Calculated properties

LDA predicts that a sheet of TaS2 (two layers, turned 180°, S over S) has a work function of 5.17 eV.
PBEsol predicts that Ti2PdZn in P4/mmm has a N(E) within ~0.4 eV of EF of 1.092 states/eV per atom.
PBEsol predicts that Ta2Ti2Si3Ge in Pmm2 (SL with (m, n) = (2, 2)) has a N(E) within ~0.4 eV of EF of 0.501 states/eV per atom.
GFN1-xTB (tight binding) predicts that MoWS3Se in P3m1 (SL with (m, n) = (2, 2)) has an atomic volume of 17.7 Å^3/atom.
PBEsol predicts that MoAlN2 in P3m1 has an atomic volume of 11.1 Å^3/atom.
rSCAN predicts that Pb4GeCSn2 in P3m1 (SL with (m, n) = (1, 1)) has a N(E) within ~0.4 eV of EF of 0.400 states/eV per atom.
HSEsol gives a sheet of BiAsSe2Te (two layers, turned 180°, Te over Se) (remark: doubtful) an electron affinity (EA) of 5.36 eV.
AM05 gives V2TaTiC4 in P2/c (SL with (m, n) = (2, 2)) (remark: doubtful: the average over energy may be far from the value at the Fermi level itself, and can even change the other way) a N(E) within ~0.4 eV of EF of 0.426 states/eV per atom.
MS2 gives ZrTaGe2Si2 in C2 (SL with (m, n) = (1, 1)) (remark: doubtful: it includes the strain energy of another functional's geometry) a formation energy of -0.41 eV atom⁻¹.
PBEsol gives TaNbCN in P3m1 (4 + 4 superlattice) a formation energy of -0.94 eV atom⁻¹.
LDA predicts that CdSO4 in Cmcm has a calculated bandgap energy of 2.64 eV.
PBEsol gives ZrTiSiGe in Pm a formation energy of -0.85 eV atom⁻¹.
PBEsol gives HfVO4 in Cmmm (SL with (m, n) = (1, 1)) an atomic volume of 11.0 Å^3/atom.
r2SCAN gives MoWGe2Si2 in Cmmm (SL with (m, n) = (1, 1)) an atomic volume of 14.2 Å^3/atom.
PBE gives NbSbTe8 in P422 (SL with (m, n) = (1, 1)) a formation energy of -0.08 eV atom⁻¹.
PBE predicts that a sheet of GeSb2Se4 (remark: doubtful) has an ionization energy of 5.60 eV.
PBE predicts that a 2D sheet of WSTe (remark: doubtful) has an electron affinity (EA) of 2.99 eV.
LDA predicts that Co4AgAuZn2 in P21/m (SL with (m, n) = (2, 2)) has a calculated bandgap energy of 0.00 eV.
PBE+D3(BJ) predicts that a 2D sheet of titanium disulphide (TiS2) (parallel bilayer, S-on-S stacking) has an a-axis lattice constant of 3.363 Å, a mean NN distance of 2.411 Å, a thickness d from the bottommost to the topmost atom of 9.003 Å and an interlayer separation d (center to center) of 6.135 Å.
PBEsol predicts that Cu2MnSnSe2S2 in P-421m (SL with (m, n) = (2, 2)) has a N(E) within ~0.4 eV of EF of 0.222 states/eV per atom, a spin polarisation near the Fermi level of 12.33 % and a maximum site-projected spin moment of 4.044 μB.
r2SCAN gives MnFeNi2Ge2 in P-6m2 (SL with (m, n) = (2, 2)) a N(E) within ~0.4 eV of EF of 0.611 states/eV per atom, a spin polarisation near the Fermi level of -47.18 % and a maximum site-projected spin moment of 3.606 μB.
PBE predicts that TiNbCuRuAl4 in P-4m2 (SL with (m, n) = (2, 2)) has an atomic volume of 15.2 Å^3/atom.
rSCAN predicts that Cs2Na2TeS in P4mm (1 + 1 superlattice) has a formation energy of -1.20 eV atom⁻¹.
SevenNet-l3i5+D3(BJ) (machine-learned potential) gives HfZrTiSnO8 in P2 (1 + 1 superlattice) a modulus of rigidity (Hill average) of 40.70 GPa, a VRH-averaged elastic modulus E of 113.3 GPa, a max. Γ phonon freq. (computed cell) of 813.8 cm^-1, a VRH Poisson's ratio of 0.392, a speed of sound (longitudinal, polycrystalline) of 6.298 km/s and a vt (polycrystal) of 2.658 km/s.